Task: estimate the LAK on r2SCAN geometries result for an H atom (neighbours In at 1.76 Å (which has 5 O); nearest O at 2.57 and 2.78 Å) at an O vacancy holding two H (charge 0; as two H on metals; the missing O was bonded to 2 Ga and 1 Zn; nearest metals Ga at 1.7 Å, Ga at 1.9 Å, Zn at 3.4 Å, In at 3.9 Å and Ga at 4.1 Å) in a-InGaZnO4 at a low density of 5.24 g/cm³ (remark: such values missed their lab check, which had only other elements; a learned potential made the glass).
Answer: quadrupolar coupling C_Q(²H) 0.060 MHz and asymmetry parameter η of the electric field gradient tensor 0.06